Calculated properties

RhRbTe2 [R-3m, rhombohedral]; r2SCAN+rVV10; volume per atom: 29.1 A^3/atom